At the GFN1-xTB (tight binding) level, Si₅C [P3m1] shows an electronic density of states near the Fermi level (within about 0.2 eV) of 0.037 states/eV per atom.
According to MACE-MPA-0 (machine-learned potential), GeSb₂Se₂Te₂ [R3̄m] (remark: without LO-TO splitting) has a highest Γ-point phonon frequency of 155 1/cm.
According to r2SCAN, Mg₂PbSeTe₂ [Cm] has an average electron effective mass of 0.59 m₀.
At the PBE+U level, Nb₂Fe₂Mn₂O₉ [P3̄c1] shows a net magnetic moment μ of 1.20 μ_B/atom.